DFT results

- free-standing Hf0.5Zr0.5O2 slab (parent phase: polar orthorhombic Pca21, orientation: (011), cation layers: 8), polarization along c, alternating Hf and Zr planes, 2 O per 37 Å² cell on each surface replaced by 2 F each: r2SCAN+rVV10 (remark: not checked against measurements) interplanar spacing of cation planes 7 and 8, indexed from the surface the polarization points toward 1.764 Å
- free-standing HfO2 slab (parent phase: polar orthorhombic Pca21, orientation: (101), cation layers: 8), polar c axis, F⁻ adsorption on the positive face and F-for-O substitution on the negative face, 2 of each per 36 Å² surface cell: r2SCAN+rVV10 (remark: not checked against measurements; it may have no barrier to the lower form; only metastable) interplanar spacing of cation planes 7 and 8, indexed from the surface the polarization points toward 1.735 Å
- free-standing ZrO2 slab (parent phase: polar orthorhombic Pca21, orientation: (101), cation layers: 8), P along [001], double-sided H2O adsorption (2 per face) with 1 H⁺ removed at P+ and re-adsorbed at P−, all per 37 Å² cell: r2SCAN+rVV10 (remark: not checked against measurements) interplanar spacing of cation planes 7 and 8, indexed from the surface the polarization points toward 1.785 Å
- free-standing wurtzite (P6_3mc) ZnO(0001) slab with 10 cation layers, clean surface: r2SCAN+rVV10 (remark: not checked against measurements; the relaxation didn't fully converge) interplanar spacing of cation planes 7 and 8, indexed from the surface the polarization points toward 2.569 Å, interplanar spacing of cation planes 8 and 9, indexed from the surface the polarization points toward 2.573 Å, interplanar spacing of cation planes 9 and 10, indexed from the surface the polarization points toward 2.588 Å